DFT results

We ran r²SCAN on Na on C's site in 3C-SiC (space group F-43m) (charge +2, 1 unpaired electron, Na relaxed off the site) (remark: rough, as an atom is too loosely held to be harmonic) and found that its on-site force constant of Na along the softest direction is 1.7 eV/Å², its on-site IFC of Na (intermediate axis) is 6.5 eV/Å² and its on-site spring constant k_max of sodium in the direction of greatest stiffness is 15.5 eV/Å².